DFT results

Q: What does r²SCAN give for orthorhombic YbHfO₃ (space group #62)?
A: The ΔE_hull is 0.0 meV/atom, the crystal binding energy relative to isolated atoms is 7.00 eV/atom, the density is 10.45 g cm⁻³ and the formation energy per atom including spin-orbit coupling is -3.598 eV/atom.